{"compound": "SrMg3Ge2", "space_group": "Pn-3m", "method": "DFT (LDA)", "remark": "doubtful: it includes the strain energy of another functional's geometry", "E_form [eV atom⁻¹]": -0.22}
{"compound": "ZrNb2MoS8", "space_group": "P3m1", "method": "rVV10", "mean atomic volume [Å3/atom]": 20.4}